Simulation summary

bilayer SnSe2 (antiparallel, AbC AcB stacking), at +2% biaxial strain, sites lettered from the bottom, anions in capitals by HSE06 on r2SCAN+rVV10 geometries (remark: not checked against measurements) → ΔV (electrostatic potential averaged over atomic sites, top layer − bottom layer) 21.1 mV